DFT results

Task: estimate the r2SCAN on r2SCAN+rVV10 geometries result for one Kr atom in borophosphosilicate glass with three B and two P to 14 Si (modelled as Si28B6P4O75) (at one cell's bottleneck, in a ring of 7 Si, 1 B and 8 O atoms, centred 1.66 Å from the nearest atom of the undisturbed glass, closest contact Kr to B 2.58 Å) (remark: not checked against measurements; the glass is a bond-switching model).
Answer: permeation barrier (highest point on the lowest-barrier path through the glass, relative to the free gas) 2.63 eV and ETS − E_min for diffusion (TS: highest point of the easiest path through the glass, min: lowest-energy site) 2.65 eV

Q: What does rev-vdW-DF2 on r2SCAN+rVV10 geometries give for one H2 molecule in Ta2O5 with an amorphous structure (at one cell's bottleneck, in a ring of 5 Ta and 5 O atoms, centred 1.48 Å from the nearest atom of the undisturbed glass, closest contact H to O 2.12 Å) (remark: not checked against measurements; a learned potential made the glass)?
A: The permeation barrier (highest point on the lowest-barrier path through the glass, relative to the free gas) is 1.15 eV and the ETS − E_min for diffusion (TS: highest point of the easiest path through the glass, min: lowest-energy site) is 1.18 eV.

Task: estimate the r2SCAN on r2SCAN+rVV10 geometries result for one Ar atom in amorphous SiOC (9 at.% C, no H, modeled as Si42C10O64) (at one cell's bottleneck, in a ring of 12 Si, 1 C and 11 O atoms, centred 2.79 Å from the nearest atom of the undisturbed glass, closest contact Ar to O 2.88 Å) (remark: not checked against measurements; the glass is a bond-switching model; the top is approximate, as no saddle converged).
Answer: permeation barrier (highest point on the lowest-barrier path through the glass, relative to the free gas) 0.14 eV and ETS − E_min for diffusion (TS: highest point of the easiest path through the glass, min: lowest-energy site) 0.22 eV

Q: What does PBE0-D3(BJ) on r2SCAN+rVV10 geometries give for one HF molecule in hydrogenated a-Si containing 10 atomic percent hydrogen (represented by H12Si108) (at one cell's bottleneck, in a ring of 10 Si atoms, centred 2.08 Å from the nearest atom of the undisturbed glass, closest contact H to Si 2.29 Å) (remark: not checked against measurements; a learned potential made the glass; for the intact gas, which may also react with the glass)?
A: The permeation barrier (highest point on the lowest-barrier path through the glass, relative to the free gas) is 3.29 eV and the ETS − E_min for diffusion (TS: highest point of the easiest path through the glass, min: lowest-energy site) is 3.58 eV.

Q: What does rev-vdW-DF2 on r2SCAN+rVV10 geometries give for one H2 molecule in GeS2 with an amorphous structure (at one cell's bottleneck, centred 2.71 Å from the nearest atom of the undisturbed glass, closest contact H to S 2.71 Å) (remark: not checked against measurements; a learned potential made the glass)?
A: The permeation barrier (highest point on the lowest-barrier path through the glass, relative to the free gas) is 0.14 eV and the ETS − E_min for diffusion (TS: highest point of the easiest path through the glass, min: lowest-energy site) is 0.27 eV.

Task: estimate the PBE0-D3(BJ) on r2SCAN+rVV10 geometries result for one N2 molecule in ZrO2 with an amorphous structure (at one cell's bottleneck, in a ring of 5 Zr and 5 O atoms, centred 1.2 Å from the nearest atom of the undisturbed glass, closest contact N to O 2.25 Å) (remark: not checked against measurements; a learned potential made the glass; bonds of the glass change; for the intact gas, which may also react with the glass; a lower path may be missing).
Answer: permeation barrier (highest point on the lowest-barrier path through the glass, relative to the free gas) 4.67 eV and ETS − E_min for diffusion (TS: highest point of the easiest path through the glass, min: lowest-energy site) 3.54 eV

Task: estimate the rev-vdW-DF2 on r2SCAN+rVV10 geometries result for one Kr atom in hydrogenated amorphous silicon carbide (a-SiC:H, 42 at.% H, Si40C44H60 cell) (at one cell's bottleneck, centred 1.01 Å from the nearest atom of the undisturbed glass, closest contact Kr to H 2.29 Å) (remark: not checked against measurements; the glass is a bond-switching model).
Answer: permeation barrier (highest point on the lowest-barrier path through the glass, relative to the free gas) 3.15 eV and ETS − E_min for diffusion (TS: highest point of the easiest path through the glass, min: lowest-energy site) 2.90 eV

Q: What does r2SCAN on r2SCAN+rVV10 geometries give for one Xe atom in amorphous SiO2 of low density (at one cell's bottleneck, in a ring of 9 Si and 9 O atoms, centred 2.56 Å from the nearest atom of the undisturbed glass, closest contact Xe to O 2.98 Å) (remark: not checked against measurements; the glass is a bond-switching model)?
A: The permeation barrier (highest point on the lowest-barrier path through the glass, relative to the free gas) is 0.74 eV and the ETS − E_min for diffusion (TS: highest point of the easiest path through the glass, min: lowest-energy site) is 0.84 eV.

Q: What does PBE0-D3(BJ) on r2SCAN+rVV10 geometries give for one Kr atom in CH2-bridged OSG (SiCOH) with CH2 at 25% of the bridging sites (modeled as Si32C16O48H32) (remark: not checked against measurements; the glass is a bond-switching model)?
A: The median permeation activation energy EP (5 cells, maximum along the most favorable pathway through the glass, measured from the free gas) is 0.93 eV and the median migration energy Em of 5 model cells (deepest site to the peak of the lowest-barrier path across the glass) is 1.18 eV.

Task: estimate the PBE0-D3(BJ) on r2SCAN+rVV10 geometries result for one NH3 molecule in organosilicate glass (SiCOH) with CH3/Si = 2/3 (Si27C18O45H54 model) (at one cell's bottleneck, centred 1.74 Å from the nearest atom of the undisturbed glass, closest contact H to H 2.08 Å) (remark: not checked against measurements; the glass is a bond-switching model; a lower path may be missing; the top is approximate, as no saddle converged).
Answer: permeation barrier (highest point on the lowest-barrier path through the glass, relative to the free gas) 0.13 eV and ETS − E_min for diffusion (TS: highest point of the easiest path through the glass, min: lowest-energy site) 0.61 eV

Q: What does PBE0-D3(BJ) on r2SCAN+rVV10 geometries give for one Cl2 molecule in Si4O5N2 with an amorphous structure (remark: not checked against measurements; a learned potential made the glass; for the intact gas, which may also react with the glass)?
A: The median permeation activation energy EP (5 cells, maximum along the most favorable pathway through the glass, measured from the free gas) is 2.57 eV and the median migration energy Em of 5 model cells (deepest site to the peak of the lowest-barrier path across the glass) is 3.05 eV.

Q: What does PBE0-D3(BJ) on r2SCAN+rVV10 geometries give for one Ar atom in Al2O3 with an amorphous structure (at one cell's bottleneck, in a ring of 5 Al and 5 O atoms, centred 1.9 Å from the nearest atom of the undisturbed glass, closest contact Ar to Al 2.46 Å) (remark: not checked against measurements; a learned potential made the glass; bonds of the glass change)?
A: The permeation barrier (highest point on the lowest-barrier path through the glass, relative to the free gas) is 4.92 eV and the ETS − E_min for diffusion (TS: highest point of the easiest path through the glass, min: lowest-energy site) is 3.79 eV.